{"compound": "ζ-V₂O₅", "method": "r²SCAN", "electrons per atom (filled shells, V 3d)": 2.9, "band centre from the valence band top (filled shells, V 3d) [eV]": -3.21, "electrons per atom (filled shells, O 2p)": 4.7, "band centre from the valence band top (filled shells, O 2p) [eV]": -2.39}
{"compound": "AgIn₅S₈", "space_group": "C2", "method": "r²SCAN+rVV10", "distance to the next valence band [eV]": 0.07}